Calculated properties

We ran r2SCAN+rVV10 on Pt single atom on divacancy-defective freestanding h-BN monolayer (remark: not checked against measurements; assumes that the spin changes freely; leaving the opening costs more) and found that its penetration barrier through the sheet from the landing site is 0.40 eV.
When Rh on Si's site in 4H-SiC [P63mc] (4H polytype, hexagonal (h) Si site, charge +1, no free-carrier scattering, averaged over directions) is calculated with PBEsol (partly with r2SCAN force constants) + T-matrix and Boltzmann transport (remark: the same calculation in r2SCAN missed its lab check on dopants that give free carriers; the defect's scattering is probably a little low; from a small supercell, whose images affect the defect strongly), the lattice thermal conductivity (LTC) with 1 × 10^17 defects/cm^3 at room temperature is 419 W/m·K, the lattice thermal conductivity κL (300 K, 1e18 defects/cm³) is 386 W/m·K, the lattice heat conductivity for 1 × 10¹⁹ defects per cubic centimeter at room temperature is 299 W/m·K and the lattice thermal conductivity κL (300 K, 1e20 defects/cm³) is 162 W/m·K.
When the reaction O-H* + HfI4 → O-HfI3* + HI at a full inhibitor layer of acetic acid (bound by AcOH + OH* → C2H3O2* + H2O; 3.4 per nm²), less one molecule per cell, on a-SiO2 (4.1 OH/nm²) (1.45 nm² cell) is calculated with HSE06-D3(BJ)//r2SCAN+rVV10 (remark: not checked against measurements; an unconfirmed saddle; one patch of a glass that a learned potential made; the slab has a lower form), the transition-state energy referenced to the reactants at infinite separation is -1.00 eV, the activation energy Ea referenced to the adsorbed state is 0.58 eV and the shift of the transition-state energy by the inhibitor, inhibited less uninhibited surface, each at its best site is -0.06 eV.
We ran LAK on r2SCAN geometries on an O atom (bonded to 2 In and 1 Zn; 3.08 Å from the defect) at an O vacancy holding two H (charge 0; as two H on metals; the missing O was bonded to 3 Zn; nearest metals Zn at 1.6 Å, Zn at 2.1 Å, Zn at 2.3 Å, Zn at 3.1 Å and In at 3.7 Å) in amorphous InGaZnO4 generated with a cooling rate of 270 K/ps (remark: such values missed their lab check; a learned potential made the glass) and found that its oxygen-17 quadrupolar coupling C_Q is 3.35 MHz.
When the reaction B2H6 → B2H5* + H* (opening one of the surface's Si-Si bonds) on Si(100) (2×1) reconstructed surface with every dimer atom capped by one H (1.18 nm² cell) is calculated with r2SCAN+rVV10, the dTS(B–Si) of the bond formed in the reaction is 2.52 Å, the dTS(H–Si) of the bond formed in the reaction is 1.87 Å, the shorter of the two scissile boron–hydrogen bond distances at the transition state is 1.60 Å, the longer of the two scissile B–H bond lengths in the TS geometry is 2.22 Å, the Si-Si distance at the transition state, for a bond that the reaction breaks is 2.82 Å and the TS imaginary frequency (lower bound) is 1045 cm-1.
When the gas-phase dissociative ionization e⁻ + WFCl → WCl⁺ + F + 2 e⁻ is calculated with PBE0-D3(BJ)//ωB97X-D3(BJ) (remark: not checked against measurements; a ground state's spin is unsure), the 0 K thermochemical limit for the reaction is 13.62 eV.
We ran DD-PBE0 on an interstitial O2 molecule in amorphous In2O3 (at a site beside a void where it rests at charge 0 as a triplet O2 molecule, with O bonded to In at 2.50 Å, and O bonded to no metal, Fermi level at the conduction band minimum, against O2 gas) (remark: a learned potential made the glass; not checked against measurements, and a related check on crystals missed; without dispersion; one site in one model; includes a lasting rearrangement of the glass) and found that its formation energy in charge state -2 is -0.44 eV.
When a P substitutional on Si next to the H interstitial in hafnon (HfSiO4) (charge -2, C1 symmetry) is calculated with r2SCAN meta-GGA (remark: the structure may be metastable in r2SCAN), the d_min(H–Si) at the defect is 1.558 Å, the interatomic distance d_P–O from the defect P, averaged over 3 adjacent O atoms is 1.580 Å and the total magnetic moment (spin contribution) is 0 μ_B.
When the dissociation of SiClN(C(CH3)(NCH3))(CH3)* into SiN(C(CH3)(NCH3))(CH3)* and Cl* on Co/Si-terminated CoSi(100) is calculated with rev-vdW-DF2 (remark: not checked against measurements), the reaction energy with each species adsorbed separately is 0.18 eV.
We ran harmonic transition-state theory on r2SCAN+rVV10//rev-vdW-DF2 on C–C bond cleavage in C2* to give 2 C* on Ni(111) (remark: the same calculation in rev-vdW-DF2 missed its lab check on barriers) and found that its log10 of the forward rate coefficient in s⁻¹ at 200 °C is -5.7, its log10 of the forward rate coefficient in s⁻¹ at 300 °C is -2.5, its log10 of the forward rate coefficient in s⁻¹ at 400 °C is -0.2 and its lg(k_rev/s⁻¹) at 300 °C, site-normalised, unit coverages is 3.5.
We ran HSE06 hybrid DFT on the As interstitial in zinc-blende InP [F-43m, no. 216] (with the pure elements as reservoirs) (remark: a lower state may be missing; the guest may have taken a host atom's site; not checked against measurements) and found that its defect formation energy E^f for a mid-gap Fermi level is 3.21 eV, its equilibrium charge state for a mid-gap Fermi level is 1 e, its formation energy in the +1 charge state with the Fermi level at the valence band maximum is 2.50 eV and its formation energy in the 0 charge state with the Fermi level at the valence band maximum is 3.30 eV.
We ran HSE06 hybrid DFT on substitutional O on one Se site with an adjacent Se vacancy on the opposite side of free-standing monolayer 2H-WSe2 (remark: not checked against measurements) and found that its formation energy for charge state q = 0, with μ_Se from solid Se and the other species referenced to O2 gas is 1.37 eV.
We ran BEEF-vdW on rescaled rev-vdW-DF2 geometries on substitutional Sc on one Si site 4.4 Å below the Si-terminated C54-TiSi2(111) surface (axes a < b < c) (remark: the same calculation in rev-vdW-DF2 missed its lab check on pure metals; the clean surface is partly reconstructed) and found that its formation energy of substitutional Sc on the Si site (referenced to the elemental solids) is 1.00 eV.
When O vacancy near the amorphous HfO2/amorphous InGaZn4O7 interface (5.5 Å into the amorphous HfO2 from interface 2, total charge +2, reaction: H in the O vacancy + H on a nearby anion → the vacancy + H2) is calculated with r2SCAN + harmonic transition-state theory (remark: one path at one site in one model; the H2 is bound to the site; more than one step, with one saddle converged; only H's modes are counted; no tunnelling; not checked against measurements), the kr,H/kr,D at 125 °C is 2.5 and the kr,H/kr,D at 400 °C is 2.0.
We ran HSE06 on r2SCAN geometries on an In atom (neighbours O at 2.09, 2.12, 2.18, 2.19 and 2.26 Å; nearest metal Ga at 3.09 Å; 4.0 Å from the defect) at an O vacancy (charge +1; the missing O was bonded to 1 In, 2 Ga and 1 Zn; nearest metals Ga at 1.8 Å, Ga at 2.3 Å, In at 2.3 Å, Zn at 2.8 Å and Ga at 3.4 Å) in amorphous In-Ga-Zn-O (In:Ga:Zn = 2:3:1) (remark: a learned potential made the glass; this form is never the stable one in HSE06) and found that its s-like net spin within the atom's PAW radius is 0.002 electrons, its α minus β p-electron population in the atom's PAW sphere is 0.000 electrons and its nd↑ − nd↓ in the atom's PAW sphere is 0.000 electrons.
We ran HSE06 on r2SCAN geometries on Al-substituted 3C-SiC (F-43m) at a doping level of 1.8×10²¹ atoms/cm³ (3.7% of Si lattice positions) (periodic array of neutral dopants, at the undoped r2SCAN lattice, no spin-orbit coupling) (remark: not checked against measurements) and found that its EV − EF is 0.203 eV and its distance of the Fermi level below the bottom of the conduction band is 2.314 eV.
When the gas-phase dissociative electron attachment e⁻ + IrCp(NH3) → Ir(NH3) + Cp⁻ is calculated with B2GP-PLYP-D3(BJ)//ωB97X-D3(BJ) (remark: not checked against measurements; spin-contaminated), the 0 K thermochemical limit for the reaction is 1.90 eV.
When the ligand transfer Cl* + Zn(C2H5)2 → C2H5* + ZnCl(C2H5), which hands C2H5 to a top Co atom (originally bonded to 5 Cl) on CoCl2(10-14) surface (1.49 nm² cell) is calculated with HSE06-D3(BJ)//r2SCAN+rVV10 (remark: not checked against measurements; its electronic state is in doubt), the E_rxn, isolated reactants to isolated products is 1.83 eV, the energy of the adsorbed products relative to the separated reactants, before desorption is 0.42 eV and the E_des of the gaseous product is 1.42 eV.
We ran r2SCAN + T-matrix and Boltzmann transport on a F substitutional on As in cubic BAs (charge +1, 1 unpaired electron, F relaxed off the site, no free-carrier scattering, 1e20 defects/cm³) (remark: this method missed its lab check on dopants that give free carriers; leaves out scattering by the defect's spin or reorientation) and found that its κL (300 K, defect mass perturbation only) is 239 W/m·K and its κ_lat at room temperature with the defect modeled as a pure force-constant perturbation is 88.5 W/m·K.
When the gas-phase dissociation CF3CHFCF3 → CF3CHCF3 + F (parent molecule: 1,1,1,2,3,3,3-heptafluoropropane) is calculated with PBE0-D3(BJ)//ωB97X-D3(BJ) (remark: not checked against measurements), the BDE at 0 K is 4.49 eV.
When the reaction Al(C2H5)2(Cp)* → Al(C2H5)(Cp)* + C2H5* on Al-terminated θ-CuAl2(001) is calculated with r2SCAN+rVV10//rev-vdW-DF2 (remark: the same calculation in rev-vdW-DF2 missed its lab check), the Ea from the adsorbed reactant is 0.29 eV and the transition-state energy relative to the gas-phase reactant is -1.05 eV.
We ran PBEsol (partly with r2SCAN force constants) + T-matrix and Boltzmann transport on an As substitutional on O in alpha-Ga2O3 (charge -1, no free-carrier scattering, 1e20 defects/cm³, averaged over directions) (remark: the same calculation in r2SCAN missed its lab check on dopants that give free carriers) and found that its κL (300 K, defect mass perturbation only) is 14.7 W/m·K.
When the gas-phase dissociation IMe → C5H7N2 (SMILES [CH2]n1[c-][n+](C)cc1) + H (parent molecule: 1,3-dimethylimidazol-2-ylidene) is calculated with CCSD(T)//ωB97X-D3(BJ) (remark: not checked against measurements), the BDE at 0 K is 4.06 eV.
We ran B2GP-PLYP-D3(BJ)//ωB97X-D3(BJ) on the gas-phase ion-pair formation e⁻ + Nb(O)Me → NbMe⁺ + O⁻ + e⁻ (remark: not checked against measurements) and found that its 0 K thermochemical limit for the reaction is 13.06 eV.
When a Hf monovacancy in Hf2Si [I4/mcm, no. 140] is calculated with LAK + defect scattering theory (remark: not checked against measurements), the isotropic average of the dilute-limit defect resistivity per at.% is 100 μΩ cm per at.%.
When regular O atom near the a-HfO2/a-In3GaZn2O8 interface (0.7 Å into the amorphous In3GaZn2O8 from interface 2, total charge +1, reaction: O-H → H on another O, sought towards the channel's middle) is calculated with HSE06 + transition-state theory with a kT/h prefactor (remark: one path at one site in one model; not checked against measurements), the log10 of the ZPE-corrected forward rate constant in s⁻¹ at 125 °C is 10.8 and the log10 of the ZPE-corrected forward rate constant in s⁻¹ at 400 °C is 11.9.
We ran DD-r2SCAN on a substitutional As atom next to a substitutional N atom in C [Fd-3m, no. 227] (in its lowest form at each charge) (remark: the pair may not be bound) and found that its ε(2+/+) − Ev is 2.33 eV, its pressure coefficient of the (+2/+1) transition level relative to the valence band maximum is 10 meV/GPa and its ∂(E_CBM − ε(+2/+1))/∂P is -5 meV/GPa.
When the gas-phase dissociation SiCl3(NEtMe)⁺ → SiCl2(NEtMe) + Cl⁺ is calculated with ωB97M-V//ωB97X-D3(BJ) (remark: not checked against measurements), the dissociation energy (T = 0 K) is 9.35 eV.
We ran ωB97M-V//ωB97X-D3(BJ) on electron-impact ion-pair formation from gas-phase H2S giving SH⁺ and H⁻ (remark: not checked against measurements) and found that its 0 K thermochemical limit for the reaction is 13.48 eV.
We ran r2SCAN+rVV10//rev-vdW-DF2 on the reaction SiHCl3* → SiCl3* + H* on Co/Si-terminated CoSi2(110) (remark: the same calculation in rev-vdW-DF2 missed its lab check; it probably has a faster way to split; no saddle was found on the path; the top lies below the separated reactants or products) and found that its forward barrier on the proposed reaction coordinate, measured from the adsorbed reactant is -0.08 eV and its energy of the highest point on the proposed path relative to the gas-phase reactant is -0.56 eV.
We ran ωB97X-D3(BJ) on gaseous RhF(OH)⁻ (triplet, anion of: fluoro(hydroxo)rhodium) and found that its Hirshfeld charge on Rh is -0.10 e, its Hirshfeld charge on F is -0.47 e, its hydroxo ligand Hirshfeld charge q(OH) is -0.43 e, its Hirshfeld spin population on the Rh atom is 1.76, its Hirshfeld spin population on the F atom is 0.10 and its Hirshfeld spin on the coordinated OH group is 0.13.
We ran vdW-DF2 on OH adsorbed on bare θ-TaN(0001), ending in Ta (coverage 1.12 per nm², intact) (remark: the same calculation in r2SCAN+rVV10 missed its lab check; the surface is metastable, as it has a lower form; at best metastable, as a reacted form is lower in r2SCAN+rVV10) and found that its adsorption energy, negative when adsorption is favourable is -5.11 eV.